Formula; Symmetry; Theory; Result
AgHf2S4; Fd-3m, no. 227; r2SCAN; "plasma energy ħω_p 2.97 eV; r.m.s. Fermi speed 3.87 ×10⁵ m/s; interconnect figure of merit ρλ 23.5 ×10⁻¹⁶ Ω m²"
Sc2HfRu3; P-3m1, no. 164; r2SCAN; "plasma energy ħω_p 5.87 eV; r.m.s. Fermi speed 6.37 ×10⁵ m/s; interconnect figure of merit ρλ 9.79 ×10⁻¹⁶ Ω m²; minimum plasma frequency 5.77 eV; ħω_p (max) 6.08 eV; product of resistivity and electron mean free path along the most favourable axis 9.60 ×10⁻¹⁶ Ω m²"
Sr2In2Bi2P; C2/m, no. 12; r2SCAN+rVV10; "plasma energy ħω_p 4.37 eV; r.m.s. Fermi speed 9.08 ×10⁵ m/s; interconnect figure of merit ρλ 24.6 ×10⁻¹⁶ Ω m²; minimum plasma frequency 1.10 eV; ħω_p (max) 5.49 eV; product of resistivity and electron mean free path along the most favourable axis 16.0 ×10⁻¹⁶ Ω m²"
BaY4Au5; P4/mmm, no. 123; r2SCAN; "plasma energy ħω_p 4.22 eV; r.m.s. Fermi speed 5.09 ×10⁵ m/s; interconnect figure of merit ρλ 15.1 ×10⁻¹⁶ Ω m²; minimum plasma frequency 2.43 eV; ħω_p (max) 4.87 eV; product of resistivity and electron mean free path along the most favourable axis 11.7 ×10⁻¹⁶ Ω m²"